DFT results

According to DFT-PBEsol, a neutral O vacancy (next to 2 Al and 1 Si) in Ga2Al2SiO8 in C2/m (26-atom cell, from the pure elements) has a defect formation energy of 6.7 eV.

At the DFT-PBE level, a neutral Cd interstitial in Cd3ZnS4 in P-43m (32-atom cell, from the pure elements) shows a defect formation energy of 2.4 eV.

At the MACE-MPA-0 (machine-learned potential) level, the neutral V$_\text{Ti}$ defect (site 2 of 2) in hexagonal TiBaO$_3$ (30-atom cell, from the pure elements) shows a defect formation energy of 13.4 eV.

According to MACE-MPA-0 (machine-learned potential), a neutral Ga vacancy (site 4 of 5) in InGa5N6 in P1 (24-atom cell, from the pure elements) has a defect formation energy of 6.7 eV.

According to RPBE, the neutral Li$_\text{i}$ defect in monoclinic ordered In$_{0.4}$Ga$_{0.4}$Al$_{0.2}$P in Cm (30-atom cell, from the pure elements) (remark: doubtful: it includes the strain energy of another functional's geometry) has a defect formation energy of 0.6 eV.

According to PBEsol+D3(BJ), a neutral Te vacancy (3-fold site) in Sb2SeTe2 in R3m (35-atom cell, from the pure elements) (remark: doubtful: it includes the strain energy of another functional's geometry) has a defect formation energy of 1.9 eV.

According to PBE+D3(BJ), the neutral V$_\text{Ga}$ defect in hexagonal GaS (32-atom cell, Ga-rich) has a defect formation energy of 3.6 eV.

According to SevenNet-l3i5 (machine-learned potential), the neutral V$_\text{P}$ defect in trigonal Al$_2$NP in P3m1 (under -2% of biaxial strain in the (0001) plane (on the ordered crystal's own axes), 36-atom cell, from the pure elements) has a defect formation energy of 1.2 eV.

According to MACE-MPA-0 (machine-learned potential), a neutral Co-on-Ir antisite in IrCo2 in P-3m1 (27-atom cell, Ir-rich) (remark: not the ground state) has a defect formation energy of -0.3 eV.

At the DFT-PBEsol level, the neutral V$_\text{Cr}$ defect in cubic Cr$_2$MnO$_4$ in F$\bar{4}$3m (28-atom cell, from the pure elements) shows a defect formation energy of 2.5 eV.

At the DFT-PBEsol level, the neutral V$_\text{Sn}$ defect in monoclinic SnGe$_4$Si in C2 (24-atom cell, from the pure elements) shows a defect formation energy of 2.3 eV.

According to DFT-PBE, the neutral V$_\text{Te}$ defect (site 1 of 4) in a sheet of Sb$_3$GaSe$_2$Te$_4$ (20-atom cell, from the pure elements) has a defect formation energy of 0.7 eV.

According to SCAN, a neutral H interstitial in HfVN2 in P-6m2 (32-atom cell, from the pure elements) (remark: doubtful: it includes the strain energy of another functional's geometry) has a defect formation energy of 0.4 eV.

At the rev-vdW-DF2 level, the neutral V$_\text{S}$ defect in trigonal ordered HfS$_{0.5}$Se$_{0.5}$Te in P3m1 (24-atom cell, from the pure elements) shows a defect formation energy of 4.6 eV.

According to SevenNet-0 (machine-learned potential), a neutral Si vacancy in GeSiO4 in P21 (24-atom cell, from the pure elements) has a defect formation energy of 15.4 eV.

At the vdW-DF-cx level, the neutral Al$_\text{Sc}$ defect (site 3 of 3) in monoclinic Al$_2$Sc$_5$N$_7$ in C2/m (42-atom cell, from the pure elements) (remark: doubtful: it includes the strain energy of another functional's geometry) shows a defect formation energy of 2.0 eV.

At the DFT-PBEsol level, the neutral V$_\text{Zr}$ defect (next to 2 C and 4 N) in cubic Zr$_4$CN$_3$ in Pm$\bar{3}$m (32-atom cell, from the pure elements) shows a defect formation energy of 5.1 eV.

At the DFT-r2SCAN level, a neutral Ga vacancy in GaBP2 in R3m (28-atom cell, from the pure elements) (remark: doubtful: it includes the strain energy of another functional's geometry) shows a defect formation energy of 2.0 eV.

According to rSCAN, the neutral V$_\text{Mg}$ defect (site 3 of 3) in monoclinic ZnMg$_5$O$_6$ in C2/m (24-atom cell, from the pure elements) (remark: doubtful: it includes the strain energy of another functional's geometry) has a defect formation energy of 9.0 eV.

At the DFT (LDA) level, the neutral V$_\text{S}$ defect (site 1 of 4) in orthorhombic ordered W$_{0.25}$Mo$_{0.75}$S$_2$ in Pmm2 (24-atom cell, from the pure elements) (remark: doubtful: it includes the strain energy of another functional's geometry) shows a defect formation energy of 3.4 eV.

According to PBE+D3(BJ), the neutral V$_\text{Cd}$ defect (site 4 of 4) in monoclinic ordered Mg$_{0.2}$Cd$_{0.8}$S$_{0.2}$Te$_{0.8}$ in Cm (30-atom cell, from the pure elements) (remark: doubtful: it includes the strain energy of another functional's geometry) has a defect formation energy of 2.9 eV.

At the DFT-PBE level, a neutral Nb vacancy in a sheet of NbSe2 (36-atom cell, Nb-rich) (remark: doubtful: it includes the strain energy of another functional's geometry) shows a defect formation energy of 4.7 eV.

At the r²SCAN+D4 level, the neutral V$_\text{S}$ defect in monoclinic Hg$_2$SO$_4$ in P2/c (28-atom cell, from the pure elements) (remark: doubtful: it includes the strain energy of another functional's geometry) shows a defect formation energy of 9.1 eV.

At the DFT-r2SCAN level, the neutral Se$_\text{Hg}$ defect in orthorhombic Be$_3$HgCdSe$_5$ in Imm2 (50-atom cell, from the pure elements) (remark: doubtful: it includes the strain energy of another functional's geometry) shows a defect formation energy of 1.5 eV.